Simulation summary

## RaHfN2 [P4/nmm]
r2SCAN results
volumetric mass density: 9.58 g/cm^3
energy above the convex hull of competing phases: -124 meV atom⁻¹
cohesive energy: 5.81 eV/atom